DFT results

1. zirconium volume diffusion in crystalline fcc rhodium: RPBE (remark: the same calculation in r2SCAN missed its lab check) energy of the substitutional Zr above the most stable state of Zr there 0.00 eV, energy of the pair of substitutional Zr and a vacancy on Rh sites above the most stable state of Zr there 1.56 eV